Simulation summary

cubic Ti2V5Ga [Fm-3m, cubic] was studied in r²SCAN, where its shear modulus equals 56 GPa and its Young's modulus equals 143 GPa.
Within r²SCAN, orthorhombic SrMnN [Cmcm, orthorhombic] is found to have a shear modulus of 24 GPa and a Young's modulus of 62 GPa.
Co3Zn [Fm-3m] was studied in r²SCAN, where its shear modulus equals 77 GPa and its Young's modulus equals 203 GPa.
Within r²SCAN+U, CuSiO3 [Pmma] is found to have a shear modulus of 29 GPa and a Young's modulus of 73 GPa.
Within r²SCAN, orthorhombic Sc3Co4Pd2In2Sn [Immm, orthorhombic] is found to have a shear modulus of 65 GPa and a Young's modulus of 166 GPa.
In the lab, BeB2 (phase not stated) shows a shear modulus of 154 GPa (ceramic, contains small amount of Be2B, density 2.25 g/cm3). Within r²SCAN, cubic BeB2 [F-43m, cubic] is found to have a shear modulus of 230 GPa and a Young's modulus of 513 GPa.
Within r²SCAN+rVV10, tetragonal Li2HgSiTe4 [I-42m, tetragonal] is found to have a shear modulus of 12 GPa and a Young's modulus of 32 GPa.
monoclinic Cr2Ge3O10 [Cm, monoclinic] was studied in r²SCAN+rVV10, where its shear modulus equals 134 GPa and its Young's modulus equals 342 GPa.